Task: estimate the PBEsol result for the point defect N_O (site 2 of 3) in monoclinic H1 O2 Rb1 S1 [No. 12] (1 in 16).
Answer: net spin moment of the cell 1 μB and largest spin moment on one atom 0.390 μB

Task: estimate the r2SCAN result for the point defect In_Mg in cubic Mg1 Pd1 Pt1 Zr1 [No. 216] (1 in 8).
Answer: substitution energy 0.1 eV

Q: What does LDA give for a neutral Si vacancy (site 4 of 7) in Si13C [Imm2] (28-atom cell, C-rich) (remark: doubtful: it includes the strain energy of another functional's geometry)?
A: The formation energy is 3.4 eV.

Q: What does HSE06 give for Zr substituting for V in Ti2V2GeSi [P4mm] (1 in 8)?
A: The density of states within about 0.4 eV of the Fermi level is 0.460 states/eV per atom.

Q: What does HSE06 give for orthorhombic Co2 S2 Sc7 [No. 44] (remark: doubtful: it includes the strain energy of another functional's geometry)?
A: The formation energy is -0.8 eV/atom.

Task: estimate the rev-vdW-DF2 result for orthorhombic Ba4 Ge4 Mg3 Zn1 [No. 44] (remark: doubtful: it includes the strain energy of another functional's geometry).
Answer: energy of mixing from BaZnGe and BaMgGe in the P63/mmc structure 9.560 meV/atom

Task: estimate the vdW-DF-cx result for Ge substituting for Al (site 3 of 3) in Au8Al3 [R-3c] (1 in 12) (remark: doubtful: it includes the strain energy of another functional's geometry).
Answer: substitution energy 1.5 eV

Q: What does r²SCAN+rVV10 give for the point defect Ge_Ga in rhombohedral F6 Ga1 Na3 [No. 148] (1 in 4)?
A: The computed widest gap near the Fermi level is 4.202 eV and the computed gap between filled and empty levels is 1.128 eV.